Calculations on the band of the antisymmetric Si-O stretch of OH bonded to Si (mixed with the Si-O stretch of O bonded to Hf and Si; 2 modes per cell) at the reacting site before the step O-H* + (O)2Hf(NEtMe)2* → (O)3Hf(NEtMe)* + HNEtMe (earlier: Hf(NEtMe)4 binds at O-H and loses NEtMe as HNEtMe, then the grafted group loses NEtMe as HNEtMe to another O-H) on a-SiO2 (4.1 OH/nm²) (computational cell 1.5 nm² in area) with DFT-PBEsol (remark: one small patch, and a learned potential made the glass) yield a mean length of the stretching bonds of 1.615 Å.